With GGA-PBE, we obtain for 21R-SiC (R3m) an E − E(P63mc) of 0.06 meV per atom.